First-principles data

According to r2SCAN meta-GGA, HfPd2Zn3 [P6/mmm, hexagonal] has a worst-axis ρ_0λ of 12.8 ×10⁻¹⁶ Ω m².
According to r2SCAN+rVV10, CsRbPb2Sb2 [P3m1, trigonal] has a m_e* of 0.39 m_0.